First-principles data

Within r2SCAN+rVV10, LiGaBr4 (P2_1/c) is found to have a per-axis rms displacement of Li atoms from equilibrium at 0 K of 0.114 Å, a per-axis rms displacement of Ga atoms from equilibrium at 0 K of 0.049 Å and a per-axis rms displacement of Br atoms from equilibrium at 0 K of 0.055 Å.

Within r2SCAN+U, NiRhF6 (R-3) is found to have a per-axis rms displacement of Ni atoms from equilibrium at 0 K of 0.041 Å, a per-axis rms displacement of Rh atoms from equilibrium at 0 K of 0.033 Å and a per-axis rms displacement of F atoms from equilibrium at 0 K of 0.061 Å.